At the rev-vdW-DF2 level, the O adatom on Ti(0001) (O coverage 1.9 atoms/nm², lowest-energy site) (remark: magnetic, but relaxed without spin) shows a Δr_max (host atoms) of 0.16 Å and an elastic strain energy stored in the host lattice of 0.09 eV.
According to rev-vdW-DF2, interstitial boron in the subsurface region of stepped Ir(211) (1.4 × 10¹⁴ B atoms/cm², most stable position down to a depth of 2.15 Å) has a Δr_max (host atoms) of 1.07 Å and an elastic strain energy stored in the host lattice of 1.37 eV.
According to rev-vdW-DF2, the saddle point for B migration into the Nb(110) surface (B coverage 1.6 atoms/nm², between the most stable subsurface sites at depths of up to 2.15 Å and 2.15–4.3 Å) has a Δr_max (host atoms) of 0.40 Å and an elastic strain energy stored in the host lattice of 1.62 eV.
At the rev-vdW-DF2 level, the saddle point for O diffusing into stepped Ru(101̄5) (14.8 atoms of O per nm² adsorbed (15 per cell), weakest-bound atom between its most favourable site at most 2.15 Å below the surface and its most favourable site 2.15–4.3 Å below, the others remaining on the surface) shows a maximum displacement of a substrate atom due to all O atoms in the supercell of 0.53 Å and an energy cost of the host-lattice distortion caused by all O atoms in the cell together of 3.97 eV.
At the rev-vdW-DF2 level, the transition state for diffusion of O into the Si-terminated hexagonal MoSi2(10-11) surface (O coverage 1.4 atoms/nm², between the most stable surface site and the most stable subsurface site up to 2.15 Å deep) (remark: the saddle leads to a state with a displaced host atom) shows a Δr_max (host atoms) of 1.58 Å and an elastic strain energy stored in the host lattice of 1.86 eV.
According to rev-vdW-DF2, the saddle point for O migration into the Si-terminated (101̄2) surface of NbSi₂ (9.8 atoms of O per nm² adsorbed (10 per cell), weakest-bound atom between its most favourable site at most 2.15 Å below the surface and its most favourable site 2.15–4.3 Å below, the others remaining on the surface) (remark: the layer reconstructs the surface, and other reconstructions may be lower) has a maximum displacement of a substrate atom due to all O atoms in the supercell of 1.30 Å and an energy cost of the host-lattice distortion caused by all O atoms in the cell together of 5.38 eV.
According to rev-vdW-DF2, the saddle point for B migration into the Al-terminated (110) surface of Al₃Ti (B coverage 1.4 atoms/nm², between the most stable subsurface sites at depths of up to 2.15 Å and 2.15–5 Å) has a Δr_max (host atoms) of 0.71 Å and an elastic strain energy stored in the host lattice of 1.38 eV.
According to rev-vdW-DF2, the surface-bound S atom on the Sc-terminated ScSi(010) slab (axes c < a < b, 1.7 S atoms/nm², most stable site) has a Δr_max (host atoms) of 0.46 Å and an elastic strain energy stored in the host lattice of 0.60 eV.
According to rev-vdW-DF2, interstitial F in the subsurface of Si-terminated PtSi(011) (lattice axes b < a < c, F coverage 10.1 nm⁻² (8 atoms per cell), most weakly bound adatom in its most stable site between 2.37 and 4.73 Å deep, other adatoms remaining on the surface) (remark: the layer reconstructs the surface, and other reconstructions may be lower; metastable, as a structure with a displaced host atom lies lower) has a maximum displacement of a substrate atom due to all F atoms in the supercell of 2.05 Å and an energy cost of the host-lattice distortion caused by all F atoms in the cell together of 4.60 eV.
According to rev-vdW-DF2, the transition state for diffusion of N into the Si/Ti-terminated C54-TiSi2(131) surface (axes a < b < c, 1.4 N atoms/nm², between its most stable site on the surface and that up to 2.15 Å deep) has a Δr_max (host atoms) of 1.03 Å and an elastic strain energy stored in the host lattice of 1.23 eV.
According to rev-vdW-DF2, subsurface interstitial F under the Cu(100) surface (1.7 F atoms/nm², most stable site 2.15 to 4.3 Å deep) has a Δr_max (host atoms) of 0.74 Å and an elastic strain energy stored in the host lattice of 1.64 eV.